Calculated properties

Task: estimate the SevenNet-0 (machine-learned potential) result for monoclinic TiSi2O6 (space group C2).
Answer: enthalpy of mixing ΔH_mix from the P3221 end members SiO2 and TiO2 -0.323 meV per atom